1. Li2Ba2SbBi (space group P-6m2, hexagonal): TASK electron band mass 0.38 m₀
2. LiCuS (space group Cmcm, orthorhombic): BLYP electron band mass 0.20 m₀
3. RbLiH2Br2Cl2 (space group C2), -2.4% uniaxial strain along [010]: PBEsol electron band mass 0.41 m₀
4. C4H12F4O2Se2Sn2 (space group P-1, triclinic), under uniaxial strain of -2.4% in the [100] direction: PBEsol+D3(BJ) (remark: doubtful: the cell may not be fully relaxed) electron band mass 1.62 m₀
5. In2Al3P5 (space group R3m, rhombohedral), under biaxial strain of -1% in the (0001) plane: LDA electron band mass 0.34 m₀
6. CS2 (space group P42/mnm), at 0.5 GPa: HSE06+D3 (remark: doubtful) electron band mass 1.49 m₀
7. RaAg2SiSe4 (space group I222, orthorhombic): PBEsol electron band mass 0.20 m₀
8. demicheleite-(Br) (bismuth thiobromide), under biaxial strain of +1.2% in the (010) plane: r²SCAN+D3(BJ) electron band mass 0.43 m₀
9. yttrium triiodide, nanosheet, lattice parameters set to NpI3 values: EV93 electron band mass 0.66 m₀
10. zircon-type yttrium vanadate, (100) biaxial strain, ε_∥ = +2%, ε_⊥ = 0: HSE06 electron band mass 1.11 m₀
11. KAlSe2 (space group I4/mcm, tetragonal), under biaxial strain of +2.4% in the (001) plane: r²SCAN electron band mass 0.24 m₀
12. Kr (space group P63/mmc), +2% uniaxial strain along [1-100], other dimensions held: r²SCAN+D3(BJ) electron band mass 0.48 m₀ [lab value: unstrained Kr (solid, Fm-3m): electron mass 0.5 m_e (from Wannier series of methyl iodide impurity, impurity absorption spectra)]